Computed values

crystal, system, functional, remark, result
clean Pt(111) surface, "Si atom (in C5H16NSi2; bonded to N and 2 C, and to Pt of the surface) of reacted SiMe3(NHSiMe3) (split into C5H16NSi2 (on Pt) and CH3 (on Pt)), surface coverage 0.94 nm⁻²", r²SCAN+rVV10, other products may be lower, Si–N bond length 1.83 Å; Si–C bond length 1.88 Å; Si–Pt(surf) bond length 2.30 Å; Δz above the uppermost heavy atom of the adsorbate-free surface 2.3 Å
β-Si₃N₄ (0001) surface without adsorbates, "Si atom (in C5H16NSi2; bonded to N and 2 C, and to N of the surface) of reacted SiMe3(NHSiMe3) (split into C5H16NSi2 (on N and Si) and CH3 (on Si)), surface coverage 0.67 nm⁻²", r²SCAN+rVV10, "the surface is metastable, as it has a lower form; other products may be lower", Si–N bond length 1.80 Å; shortest Si-C bond distance 1.86 Å; longest Si-C bond distance 1.87 Å; Si–N(surf) bond length 1.75 Å; Δz above the uppermost heavy atom of the adsorbate-free surface 1.4 Å